Calculations on Ga6CoLa in P4/mmm, #123 with r2SCAN yield a formation energy of -0.43 eV per atom.
With r2SCAN, we obtain for NiVSi in P-62m, #189 a formation energy of -0.62 eV per atom.
With r2SCAN, we obtain for Sc2SrO2 in P2_1, #4 a formation energy of -2.52 eV per atom.
Calculations on Cu2ZnRuO4 in C2/m with r2SCAN yield a formation energy of -1.00 eV per atom.
With r2SCAN+rVV10, we obtain for ZnBiLaO4 in P2_1/c, #14 a formation energy of -2.29 eV per atom.
Calculations on TaCu2O4 in P2_1/c, #14 with r2SCAN yield a formation energy of -1.84 eV per atom.
With r2SCAN+rVV10, we obtain for Nb2TaTe5 in C2/m, #12 a formation energy of -0.48 eV per atom.
With r2SCAN+rVV10, we obtain for CuV2Se4 in Fd-3m a formation energy of -0.77 eV per atom.
Calculations on Ti8C3N4 in C2/m, #12 with r2SCAN yield a formation energy of -1.50 eV per atom.
Calculations on OsSb2O7 in Pnma, #62 with r2SCAN+rVV10 yield a formation energy of -1.37 eV per atom.
Calculations on Ta3AlN6 in Cmcm, #63 with r2SCAN yield a formation energy of -1.23 eV per atom.
With r2SCAN+rVV10, we obtain for YRuGaSb3 in P4mm a formation energy of -0.54 eV per atom.
Calculations on boron subarsenide (B6As) in Cmcm, #63 with r2SCAN+rVV10 yield a formation energy of -0.20 eV per atom.
Calculations on BiW in Cmce, #64 with r2SCAN+rVV10 yield a formation energy of 0.08 eV per atom.
Calculations on aluminium monoselenide (AlSe) in P6_3/mmc, #194 with r2SCAN+rVV10 yield a formation energy of -0.82 eV per atom.
Calculations on Ni24Ca9H29 in Cmmm, #65 with r2SCAN yield a formation energy of -0.35 eV per atom.